SrBe$_{2}$N$_{2}$ (space group No. 140), (100) slab, slab thickness = 8.4 Å / PBEsol / E$_{vac}$ − E$_{VBM}$: 4.64 eV
CsLiCdTe$_{2}$ (space group No. 119), (100) slab, slab thickness = 6.9 Å / N12-SX / E$_{vac}$ − E$_{VBM}$: 4.57 eV
MgGaNO (space group No. 29), (100) slab, slab thickness = 5.6 Å / LDA / E$_{vac}$ − E$_{VBM}$: 5.35 eV
Y2NiF8 (space group C2/m), (110) surface, 16.5 Å film / LDA / E$_{vac}$ − E$_{VBM}$: 5.80 eV
CsAg$_{3}$Se$_{2}$ (space group No. 12), (100) slab, slab thickness = 15.2 Å / sX-LDA / E$_{vac}$ − E$_{VBM}$: 4.41 eV
wolframite InTaO4 (space group P2/c), (001) surface, 7.8 Å film / PBEsol / E$_{vac}$ − E$_{VBM}$: 6.63 eV
LaAl$_{3}$O$_{6}$ (space group No. 15), (001) slab, slab thickness = 10.9 Å / r2SCAN / E$_{vac}$ − E$_{VBM}$: 6.12 eV
Al2AsBi (space group I-42d), (110) surface, 6.4 Å film / MS0 / E$_{vac}$ − E$_{VBM}$: 4.93 eV